Ag2La2ON3 [Pm] by SevenNet-l3i5 (machine-learned potential) (remark: without LO-TO splitting) => maximum zone-center phonon frequency (no LO-TO splitting) 474 cm⁻¹
Sn2Ge7Si3 [P3m1, trigonal], +1.5% [1-100]/[11-20] shear strain by r2SCAN => lowest zone-center optical phonon frequency (negative if imaginary) 38.28 cm⁻¹
Co5Si [Amm2, orthorhombic] by HISS (remark: doubtful: the cell isn't fully relaxed) => total magnetic moment per atom 1.60 Bohr magnetons per atom
Ta4Pt [C2/m] by r²SCAN+SOC => DOS near E_F (about ±0.4 eV) 0.801 states/eV per atom
TaTiN [P-3m1] by r2SCAN => (ρλ)_c 17.35 10⁻¹⁶ Ω m²
Li4HF3 [Pm-3m, cubic], +2.25% [110]/[001] shear strain by HSE06 => calculated energy band gap 8.60 eV
ordered CdS0.6Te0.4 [I-4m2, tetragonal], [001] axis strained uniaxially by -2.25% by r2SCAN => average volume per atom 28.9 Å3/atom
Al4CuAg3 [P4/mmm, tetragonal] by optB86b-vdW+SOC => DOS near E_F (about ±0.2 eV) 0.369 states/eV per atom
SnIn3AgAu [Pmm2, orthorhombic] by PBEsol => incompressibility 67 GPa
Hf3SiO8 [I-42m, tetragonal] by GAM => average volume per atom 10.8 Å3/atom
Zr2N2Se [P6_3/mmc, hexagonal], +0.5% (0001) biaxial strain by AM05 => strain-induced change in total energy 0.687 meV/atom, half-trace of the in-plane stress tensor (compression negative) 1.614 GPa
ordered ZnS0.5Se0.5 [I-42d, tetragonal] by r2SCAN => ΔH_f -0.92 eV per atom